Calculated properties

DFT (PBEsol) predicts that NaAg2GaCl6 in R3 has a K_0 of 35 GPa.
r2SCAN meta-GGA gives orthorhombic NbNiMo4 in Cmmm a K_0 of 229 GPa.
SevenNet-l3i5 (machine-learned potential) predicts that triclinic ScBiTe3 in P-1 has a K_0 of 22 GPa.
DFT (PBEsol) gives K2NiF4-type Ba2SnO4 a K_0 of 110 GPa.
EAM (force field) gives orthorhombic Fe3Co4Ni5 in Pmm2 a K_0 of 160 GPa.
DFT (PBEsol) predicts that cubic LiHfRhGe in F-43m has a K_0 of 154 GPa.
DFT (PBEsol) predicts that trigonal In5GaAs4Sb2 in P3m1 has a K_0 of 51 GPa.
HSE06 hybrid DFT gives rhombohedral Mg3Ga2O6 in R3m a K_0 of 161 GPa.
HSE06 hybrid DFT gives tetragonal TiPd2In in P4/mmm a K_0 of 141 GPa.
DFT (PBEsol) gives tetragonal CoNi2Zn in P4/mmm a K_0 of 196 GPa.
PET-MAD-S 1.6 (machine-learned potential) gives tetragonal AgInPb5 in P4/mmm a K_0 of 42 GPa.
DFT (PBEsol) gives Pd2MnGa in Fm-3m a K_0 of 170 GPa.
PET-MAD-S 1.6 (machine-learned potential) predicts that monoclinic Al5P3As2 in C2 has a K_0 of 74 GPa.
MACE-MPA-0 (machine-learned potential) predicts that SrGa2PtO6 in R-3 has a K_0 of 101 GPa.
DFT (PBEsol) predicts that trigonal KGaBiH in P3m1 has a K_0 of 23 GPa.
rigid-ion Morse (force field) gives hexagonal SrSi4O9 in P-6c2 a K_0 of 120 GPa.
DFT (PBEsol) predicts that orthorhombic Na3BrI2 in Imm2 has a K_0 of 12 GPa.
PET-OMat-S (machine-learned potential) gives tetragonal Mo3Al4 in I4/mmm a K_0 of 154 GPa.
MACE-MPA-0 (machine-learned potential) predicts that Ru5NiSi6 in C2/m has a K_0 of 274 GPa.
DFT (PBEsol) predicts that Co2ZrSi2 in I4/mmm has a K_0 of 201 GPa.
r2SCAN meta-GGA predicts that Ta2Nb2Ir5 in Immm has a K_0 of 284 GPa.
r2SCAN meta-GGA gives La2Au6Tl in P-3m1 (on the lattice of La2Au6Al) a K_0 of 122 GPa.
r2SCAN meta-GGA predicts that hexagonal Li6AsBi in P-6m2 has a K_0 of 31 GPa.
SevenNet-0 (machine-learned potential) gives A15 Ti3Ir (remark: doubtful: the cell is unstable against strain in DFT) a K_0 of 175 GPa.
PET-MAD-S 1.6 (machine-learned potential) predicts that tetragonal BaLaPt in P4/nmm has a K_0 of 38 GPa.
MACE-MPA-0 (machine-learned potential) gives trigonal MgCdHg2S4 in P3m1 a K_0 of 51 GPa.
MACE-MPA-0 (machine-learned potential) gives tetragonal ScPt3Ge in P4mm a K_0 of 115 GPa.
r2SCAN meta-GGA gives tetragonal Ir2Pt2Ni3Al7 in P4/mmm a K_0 of 205 GPa.
MACE-MPA-0 (machine-learned potential) gives tetragonal Ag2HgSbTe4 in I-42m a K_0 of 34 GPa.
BEEF-vdW predicts that tetragonal BeZnO2 in I-42d has a K_0 of 161 GPa.
PET-MAD-S 1.6 (machine-learned potential) gives hexagonal CsYO2 in P6_3/mmc (P = 10 GPa) a K_0 of 123 GPa.
DFT (PBEsol) predicts that Ba2AlBi5 in I4mm has a K_0 of 37 GPa.